DFT results

1. rupture of the Si–N bond of SiF3-N(SiH3)2 (a molecular model of silicon nitride) by a water molecule aided by the H2PO4⁻ anion under aqueous conditions, 3 further explicit waters, etchant at 1 mol/L, associative path: ωB97M-V/SMD//B3LYP-D4 (remark: this method missed its lab check) Gibbs energy of the third intermediate relative to the separated reactants (adduct, 25 °C) -10.8 kJ/mol, Gibbs energy of the fourth transition state relative to the separated reactants (H transfer, 25 °C) 19.2 kJ/mol, Gibbs energy of the fourth intermediate relative to the separated reactants (adduct, 25 °C) 8.1 kJ/mol, Gibbs energy of the product complex relative to the separated reactants (25 °C) -31.4 kJ/mol
2. substitutional Cl at the O site in a-InGaZnO with In:Ga:Zn = 5:1:3, at an O site originally bonded to Zn at 1.99 Å, In at 2.08 Å, Zn at 2.12 Å, In at 2.19 Å: DD-PBE0 (remark: a learned potential made the glass; not checked against measurements; one site in one model; may include the glass's own relaxation; includes a lasting rearrangement of the glass) transition level below conduction band (+1/-1) -0.89 eV
3. hydroxylated α-Al2O3(0001), with 15.3 bridging OH per nm², C atom (in CH3O3S; bonded to 3 H and S) of the adsorbed product of the step OH* + MeSO3H → O3SMe* + H2O, coverage 0.73 per nm²: PBEsol ΔSCF on r²SCAN+rVV10 geometries (remark: its lab check passed, but had no case like this; the product may have lower forms) core-level C 1s binding energy (from the vacuum level of the adsorbate-free surface, calibrated to one measured line) 289.76 eV
4. C2 on F-precovered Ru(0001) (11.8 F/nm²), 1.02 nm² cell: r²SCAN+rVV10//rev-vdW-DF2 (remark: the same calculation in rev-vdW-DF2 missed its lab check on clean surfaces; the layer rearranges into a higher form than its reference, and a lower one may exist) formation energy (against CH4(g) and H2(g)) 5.38 eV, change in adsorption energy from the clean surface (positive if weaker) 2.25 eV
5. an extra K atom in hydrogenated amorphous silicon nitride (SiN:H) with 20% H, charge 0, mean over cells: PBEsol on r²SCAN geometries (remark: not checked against measurements; the glass is a bond-switching model; charge or spin leaves the guest in some cells; a lower path may be missing; the guest binds to a flaw of the glass in some cells) barrier to migrate 10 Å from its lowest site 2.06 eV
6. InGaZnO4 (amorphous, low density, 5.53 g/cm³), O atom (bonded to 1 In, 1 Ga and 1 Zn; 2.82 Å from the defect) at an O vacancy (charge 0; the missing O was bonded to 2 In and 1 Zn; nearest metals In at 1.6 Å, In at 1.9 Å, Zn at 3.4 Å, Zn at 3.4 Å and Zn at 3.5 Å): r²SCAN (remark: not checked against measurements; a learned potential made the glass; with the core hole its sign may differ) initial-state O 1s binding-energy shift (relative to its element's mean in the defect-free film) 0.07 eV, initial-state O 1s binding-energy shift (relative to the same atom without the defect) 0.34 eV
7. gas-phase reaction Zr(NEt2)(OMe)3 → Zr(OMe)3 + NEt2: ωB97M(2)//PBE0-D3(BJ) (remark: not checked against measurements) bond dissociation enthalpy at 298 K 354.5 kJ/mol
8. single copper atom on the (111) face of gold: transition-state theory on PBEsol with r²SCAN+rVV10's prefactor (remark: the same calculation in r2SCAN+rVV10 missed its lab check on barriers) rate per path of hopping in the easiest direction (25 °C) 1.3e+10 s⁻¹, rate per path of hopping in the easiest direction (100 °C) 3.8e+10 s⁻¹, rate per path of hopping in the easiest direction (250 °C) 1.3e+11 s⁻¹